Simulation summary

Task: estimate the OFR2 result for Nb2CSe2 (R-3m, #166) (+1% biaxial strain in the (0001) plane) (remark: doubtful: the average over energy may be far from the value at the Fermi level itself, and can even change the other way).
Answer: electronic DOS in a window of about ±0.2 eV centered on the Fermi energy 0.245 states/eV per atom

Q: What does WC give for Au (Fm-3m)?
A: The electronic DOS in a window of about ±0.2 eV centered on the Fermi energy is 0.291 states/eV per atom and the mean Fermi velocity ⟨vF⟩ is 13.22 10⁵ m/s.

Task: estimate the DFT-r2SCAN result for Ni2Pt5Fe2Si (P4/mmm, #123).
Answer: electronic DOS in a window of about ±0.2 eV centered on the Fermi energy 0.790 states/eV per atom, spin polarization around the Fermi energy -58.05 % and maximum site-projected spin moment 3.180 μ_B

Q: What does SCAN+rVV10 give for PdNbTa (P4/nmm, #129) (-1.5% biaxial strain in the (001) plane)?
A: The electronic DOS in a window of about ±0.2 eV centered on the Fermi energy is 0.699 states/eV per atom.

Task: estimate the SG4 result for Al2Pt2Lu (P4/nmm, #129) (-2% uniaxial strain along [110]).
Answer: electronic DOS in a window of about ±0.2 eV centered on the Fermi energy 0.448 states/eV per atom, E(ε) − E(0) 3.726 meV/atom and uniaxial stress (tension positive) -3.537 GPa

Q: What does DFT-r2SCAN give for Al3MgBa (I-4m2, #119)?
A: The electronic DOS in a window of about ±0.2 eV centered on the Fermi energy is 0.343 states/eV per atom, the shear modulus (VRH average) is 36.15 GPa, the Young's modulus (Voigt–Reuss–Hill average) is 86.76 GPa, the C11 is 83.82 GPa, the C12 is 27.38 GPa and the C13 is 31.02 GPa.

Task: estimate the vdW-DF3-opt1 result for YScAu2Cd2 (P4/mmm) (-3% biaxial strain in the (110) plane).
Answer: electronic DOS in a window of about ±0.2 eV centered on the Fermi energy 0.480 states/eV per atom

Q: What does DFT-HSE06 give for D022 Al3Nb (+1% biaxial strain in the (110) plane)?
A: The electronic DOS in a window of about ±0.2 eV centered on the Fermi energy is 0.120 states/eV per atom, the E(ε) − E(0) is 3.375 meV/atom and the average in-plane normal stress (+ tensile, − compressive) is 3.364 GPa.

Task: estimate the PBEsol+SOC result for BiLa2O2 (I4/mmm, #139).
Answer: electronic DOS in a window of about ±0.2 eV centered on the Fermi energy 0.171 states/eV per atom

Q: What does DFT-HSE06 give for AgTeS2 (Pmn21, #31)?
A: The electronic DOS in a window of about ±0.2 eV centered on the Fermi energy is 0.116 states/eV per atom.

Q: What does OFR2 give for Co4CuIn3 (P4/mmm)?
A: The electronic DOS in a window of about ±0.2 eV centered on the Fermi energy is 0.986 states/eV per atom, the spin polarization around the Fermi energy is -44.76 % and the maximum site-projected spin moment is 1.368 μ_B.

Q: What does AM05 give for In4CuY5 (P4/mmm, #123)?
A: The electronic DOS in a window of about ±0.2 eV centered on the Fermi energy is 0.721 states/eV per atom.